Computed values

V5Sn (space group Cmmm) by DFT-PBEsol -> D(E) averaged from about 0.2 eV below to about 0.2 eV above E_F 0.933 states/eV per atom, Voigt–Reuss–Hill shear modulus 74.37 GPa, Hill-averaged Young's modulus 196.3 GPa, direction-averaged Drude plasma frequency 3.183 eV, ρ_0λ averaged over transport directions 12.65 10⁻¹⁶ Ω m², polycrystalline Poisson's ratio ν (Hill average) 0.320
hexagonal Zr-Pt-Ga compound ZrPtGa (space group P63/mmc, No. 194) by DFT-r2SCAN -> D(E) averaged from about 0.2 eV below to about 0.2 eV above E_F 0.568 states/eV per atom